First-principles data

We ran HISS on v_As× (site 2 of 5) in monoclinic InAl5As5Sb (Cm, No. 8) (supercell of 36 atoms) (remark: doubtful) and found that its net spin moment of the cell is 1 μB.